{"formula": "Cs₂KMn(CN)₆", "sg": "P2₁/c, #14", "xc": "r2SCAN", "mean Bader basin volume (Cs) [Å³]": 40.2, "mean Bader basin volume (K) [Å³]": 21.0, "mean Bader basin volume (Mn) [Å³]": 8.0, "mean Bader basin volume (C) [Å³]": 11.9, "mean Bader basin volume (N) [Å³]": 24.6}
{"formula": "MoNiSi", "sg": "P2₁/m, #11", "xc": "r2SCAN", "mean Bader basin volume (Mo) [Å³]": 14.3, "mean Bader basin volume (Ni) [Å³]": 11.4, "mean Bader basin volume (Si) [Å³]": 12.0}